Computed values

[r2SCAN] tetragonal Sc₃MgPd₄ (space group No. 139): incompressibility = 115 GPa
[r²SCAN+rVV10] C8H5CrNO3 (space group P21/c): formation energy per atom = -0.26 eV/atom
[r2SCAN] tetragonal Sr₂PdAlO₆ (space group No. 87): magnetic moment = 0.10 μB per atom
[r²SCAN+U] monoclinic Co₃NbO₈ (space group No. 9): elastic constant C46 = 0.5 GPa